Computed values

At the HSE06 level, Ca2CoNiN2 (Pmmm) (remark: doubtful: the cells may be in different spin or electronic states, so their differences needn't come from the stated change) shows an electronic DOS in a window of about ±0.4 eV centered on the Fermi energy of 0.324 states/eV per atom.

According to SG4, a neutral missing Pt atom in PtAu (P4/nmm) (36-atom supercell) has an electronic DOS in a window of about ±0.4 eV centered on the Fermi energy of 0.876 states/eV per atom.